Zn3HgGe2Te8 in C2 by r²SCAN => enthalpy of mixing ΔH_mix from the I-4 end members Hg2GeTe4 and Zn2GeTe4 0.949 meV per atom